At the r2SCAN+rVV10 level, the etch step (*Si)(*SiH)2Si• + NF3(g) → (*Si)(*SiH)2SiF + NF2(g) (the dangling bond taking F from NF3) on Si(110), with one H on each top Si atom (1.25 nm² cell) (remark: this method missed its lab check on barriers; semilocal DFT tends to lower or remove radicals' barriers) shows an activation barrier (from the adsorbed state) of 0.11 eV, a transition-state energy (relative to the separated reactants) of -0.03 eV, a reverse barrier (from the adsorbed products) of 3.34 eV and an overall barrier (largest rise from any state to a later one, desorption included) of 0.14 eV.